amorphous oxide with a metal composition of In:Ga:Zn = 3:1:1, Ga atom (neighbours O at 1.84, 1.88 and 1.89 Å; H at 1.59 Å; nearest metal Ga at 2.88 Å; 1.59 Å from the defect) at an O vacancy holding one H (charge -1; as H on metal; the missing O was bonded to 2 In and 1 Ga; nearest metals Ga at 1.9 Å, In at 2.2 Å, In at 2.5 Å, In at 3.5 Å and In at 3.7 Å) by r²SCAN ΔSCF (remark: not checked against measurements; a learned potential made the glass; it may ionize in a larger cell; metals trap two of the electrons, and in HSE06 such forms are almost never as stable as charge +1; without the cell's charged background, about 0.2 eV higher per unit of positive charge) => Ga 2p core-level shift (CLS) from the mean Ga binding energy in the pristine film 0.10 eV
amorphous In-Ga oxide (In:Ga = 1:1), Ga atom (neighbours O at 1.84, 1.86, 1.87 and 1.89 Å; nearest metal Ga at 3.02 Å; 3.1 Å from the defect) at interstitial H (charge +1; as a hydroxyl; nearest metals In at 2.7 Å, Ga at 2.7 Å, In at 2.7 Å, Ga at 2.8 Å and In at 2.9 Å) by HSE06 ΔSCF on r²SCAN geometries (remark: not checked against measurements; a learned potential made the glass; includes a lasting rearrangement of the glass; without the cell's charged background, about 0.2 eV higher per unit of positive charge) => Ga 2p core-level shift (CLS) from the mean Ga binding energy in the pristine film 0.37 eV